formula; symmetry; case; theory; theoretical Eg^dir [eV]; experimental value
1T-SnSe2; P-3m1; -0.75% uniaxial strain along [0001]; GW (G0W0@PBE); 1.224; unstrained SnSe2 (CdI2 type, P-3m1): smallest direct gap 1.62 eV (single crystal, 300 K, forbidden direct transitions, optical absorption edge)